First-principles data

A cadmium-on-zinc substitution in zincblende ZnSe (F-43m) was studied in r²SCAN, where its Bader charge on Cd for defect charge state q = 0 equals 0.79 e.

Within r²SCAN+rVV10, a cadmium-on-lead substitution in rocksalt PbS is found to have a Bader charge on Cd for defect charge state q = 0 of 1.00 e.